Calculated properties

HSE06 on r2SCAN+rVV10 geometries predicts that bilayer In₂S₃ in the α-In₂Se₃ structure with oppositely polarized layers (octahedral sides inward, AbBcA BaCcB stacking) (under a vertical pressure of 8 GPa, sites lettered from the bottom, anions in capitals) (remark: not checked against measurements; a layer's own planes slip at some shifts, so it may keep its form only by symmetry) has a ΔV (electrostatic potential averaged over atomic sites, top layer − bottom layer) of -12.6 mV.